Relaxed structures from a DFT study of the gas-phase ligand exchange Hf(CH3)2Cl2 + Al(CH3)3 → Hf(CH3)3Cl + Al(CH3)2Cl

They can include metastable forms and fragments. Learned potentials proposed many of the starting structures.

A free molecule (2 C, 2 Cl, 6 H and 1 Hf atoms, singlet), relaxed in ωB97X-D3(BJ):
11
pbc="F F F"
Hf 0.165 0.841 0.279
C -0.841 -0.77 1.362
H -1.736 -1.111 0.81
H -1.167 -0.459 2.37
H -0.167 -1.639 1.481
C 0.675 -0.073 -1.641
H 1.196 0.629 -2.316
H 1.336 -0.947 -1.492
H -0.236 -0.424 -2.159
Cl -1.371 2.568 -0.097
Cl 2.146 1.385 1.403

An intermediate (1 Al, 5 C, 2 Cl, 15 H and 1 Hf atoms, singlet), relaxed in ωB97X-D3(BJ):
24
pbc="F F F"
Hf -0.235 -0.882 -0.825
C -0.267 -3.062 -0.514
H -0.394 -3.526 -1.511
H -1.093 -3.434 0.117
H 0.68 -3.44 -0.092
C 1.218 -0.748 -2.479
H 1.922 0.097 -2.412
H 1.819 -1.677 -2.462
H 0.716 -0.7 -3.462
Cl -2.324 -0.575 -1.878
Cl 1.734 -0.509 0.841
Al 0.174 1.127 1.118
C -1.374 -0.164 1.389
H -2.332 0.34 1.186
H -1.538 -1.239 1.186
H -1.227 -0.165 2.486
C 0.513 2.356 2.577
H 1.38 3.005 2.365
H 0.722 1.822 3.518
H -0.353 3.016 2.756
C 0.079 1.875 -0.728
H 1.061 2.34 -0.922
H -0.236 1.446 -1.693
H -0.646 2.694 -0.561

An intermediate (1 Al, 5 C, 2 Cl, 15 H and 1 Hf atoms, singlet), relaxed in ωB97X-D3(BJ):
24
pbc="F F F"
Hf -1.488 -0.425 0.341
C -2.176 -2.317 1.233
H -3.173 -2.565 0.826
H -2.278 -2.247 2.331
H -1.498 -3.161 1.017
C -1.502 -1.172 -1.712
H -1.215 -0.452 -2.495
H -0.806 -2.03 -1.766
H -2.511 -1.555 -1.946
Cl -3.471 0.776 0.739
Cl 0.623 -0.93 1.615
Al 1.469 0.767 0.283
C 2.213 -0.117 -1.291
H 1.504 -0.815 -1.767
H 2.505 0.618 -2.061
H 3.119 -0.695 -1.04
C -0.302 1.705 -0.166
H -0.953 2.107 0.633
H -0.924 1.546 -1.067
H 0.313 2.58 -0.445
C 2.477 1.916 1.495
H 3.333 1.382 1.942
H 2.886 2.799 0.974
H 1.855 2.287 2.327

An intermediate (1 Al, 5 C, 2 Cl, 15 H and 1 Hf atoms, singlet), relaxed in ωB97X-D3(BJ):
24
pbc="F F F"
Hf -0.757 -0.818 -0.524
C -2.115 -1.633 1.01
H -3.175 -1.525 0.72
H -1.987 -1.2 2.015
H -1.904 -2.717 1.091
C -0.224 -2.669 -1.595
H 0.297 -2.522 -2.557
H 0.389 -3.348 -0.977
H -1.173 -3.192 -1.822
Cl -2.207 0.176 -2.096
Cl 1.202 -1.065 1.181
Al 1.005 1.114 0.545
C -0.896 1.479 1.024
H -1.851 1.078 0.648
H -0.961 1.409 2.123
H -0.946 2.553 0.759
C 1.116 0.714 -1.447
H 1.016 -0.201 -2.059
H 2.212 0.863 -1.447
H 0.673 1.534 -2.033
C 2.361 2.305 1.25
H 2.307 3.3 0.777
H 2.244 2.452 2.336
H 3.376 1.912 1.077
